Simulation summary

formula, system, method, remark, Bader net atomic charge of the reacting Ta at the saddle point [e], Bader net atomic charge of the reacting C at the saddle point [e], Bader net atomic charge of the reacting H at the saddle point [e]
uncovered cubic TaN(100) in a distorted form, "reaction Hf(NEtMe)4 → C12H31HfN4* + H* (by C-H scission, on the surface's metal atoms; Hf(NEtMe)4 = tetrakis(ethylmethylamido)hafnium), A = 1.54 nm² per cell", r2SCAN+rVV10, a structure isn't fully relaxed; the ideal slab's distortion is peculiar to this cell, 1.80, 0.12, -0.19